{"compound": "Cr4S3Se3", "space_group": "R3", "system": "uniaxial strain ε = +0.8% along [0001]", "method": "DFT (PBEsol)", "highest spin moment of any atom [μB]": 2.590, "strain energy per atom [meV/atom]": 0.217, "uniaxial tensile stress (negative in compression) [GPa]": 0.591}
{"compound": "Lu2Ni21B6", "space_group": "Fm-3m", "method": "DFT (PBE)", "highest spin moment of any atom [μB]": 0.000}